Calculated properties

Al2O3 (C2/m), at 600 K by r²SCAN => intragranular κ_lat along the a axis (grain size 100 nm) 9.2 W/(m·K), lattice thermal conductivity along the b axis within a single 100 nm grain 11 W/(m·K), grain-interior phonon thermal conductivity parallel to c at 100 nm grain size 6.0 W/(m·K)